compound	space group	case	method	result
HfZrCN	P4mm	point defect V_Hf^0 (next to 4 C and 2 N), 48 atoms/cell	r²SCAN	mean outward relaxation of the nearest neighbours around the defect 0.087 Å; largest atomic shift in the host crystal 0.126 Å
Ba4PtAg2(110) surface	C2/m	t_film = 13.5 Å	HSE06	average DOS within approximately ±0.2 eV of the Fermi level 0.504 states/eV per atom
Pd4Zn2SnGe	P4/mmm	point defect Ni_Zn (8-fold site), 1 of 8 replaced	r²SCAN	average DOS within approximately ±0.4 eV of the Fermi level 0.398 states/eV per atom
In4AsSb3	P-1	point defect In_Sb^0 (site 2 of 2), pure-element reservoirs, 32-atom supercell	PBEsol	formation energy -0.06 eV